O3VY (#74) / PBEsol / cell parameter a 5.373 angstrom / lattice parameter b 7.698 angstrom / cell parameter along the c axis 5.361 angstrom / ρ 5.626 g cm⁻³ / mean nearest-neighbour distance 2.022 angstrom